Computed values

According to DFT (r2SCAN), Au₇Ag₂Cu₂ (space group Imm2, No. 44) has a ratio of absorption cross-section to particle volume for a small sphere suspended in water at wavelengths of 400 to 700 nm of 29 μm²/μm³ and a ratio of absorption cross-section to particle volume for a small sphere suspended in water at wavelengths of 700 to 1350 nm of 2.0 μm²/μm³.